Calculated properties

- La2 Pa2 Te7 in Imm2: r2SCAN+rVV10 formation energy per atom -1.41 eV per atom